First-principles data

With derived from diffusion Monte Carlo on cohesion (with LDA's fixed nodes) and from the RPA on formation and cohesion (on r2SCAN's orbitals), we obtain for SiF4 in I-43m a shortfall of the RPA's cohesive energy of 0.32 eV per atom. Calculations on the Heusler Co2MnGe (331) surface with r2SCAN yield a work function of 4.28 eV. With r2SCAN, we obtain for Rb2Sn2O3 in R-3m a formation energy of -1.57 eV/atom. Calculations on orthorhombic SrTiNb2N5 in Immm with r2SCAN yield a volume of 13.3 Å³/atom. Calculations on In2RuO5 in C2/m with r2SCAN yield a density of 6.75 g/cm³, an energy above competing phases of 132 meV/atom and a cohesive energy of 4.63 eV/atom. With r2SCAN+U+rVV10, we obtain for triclinic TiO2(N2O4) in P-1 a density of 2.56 g/cm³ and an energy above competing phases of 49 meV/atom. With HSE06, we obtain for rhombohedral Ba3LaGaIr2O12 in R3m a calculated band gap of 1.74 eV. With r2SCAN+U, we obtain for orthorhombic Y3NiO6 in Pbam a largest atomic moment of 0.94 μB, a magnetisation of 0.00 T and a lead of parallel spins over the best other order of -1 meV per magnetic atom. With r2SCAN+rVV10, we obtain for orthorhombic La2SiN2S2 in C2221 a formation energy of -1.88 eV/atom. Calculations on Fe2Co4AlSi in P4/mmm with r2SCAN yield a density of 7.50 g/cm³, an energy above competing phases of -7 meV/atom, a cohesive energy of 4.99 eV/atom and a states at Fermi level of 0.17 per eV per atom. Calculations on rhombohedral LaMn2SnBi5 in R3m with r2SCAN+rVV10 yield a density of 8.86 g/cm³, an energy above competing phases of 122 meV/atom, a cohesive energy of 3.24 eV/atom and a states at Fermi level of 0.64 per eV per atom. Calculations on tetragonal Ti2ReO6 in P42/mnm with r2SCAN yield a formation energy of -2.66 eV/atom. Calculations on GaRuO4 in I-4m2 with r2SCAN yield a density of 5.62 g/cm³, an energy above competing phases of 92 meV/atom and a cohesive energy of 4.80 eV/atom. Calculations on monoclinic CaAgCuCl4 in P21 with r2SCAN yield a net magnetic moment of 0.00 μB/atom. Calculations on KMn4Fe2O11(OH) in C2/m with r2SCAN+U yield a largest atomic moment of 3.92 μB, a magnetisation of 0.11 T and a lead of parallel spins over the best other order of -39 meV per magnetic atom. Calculations on In4C4PH12ClF12 in F-43m with r2SCAN yield a volume of 11.1 Å³/atom.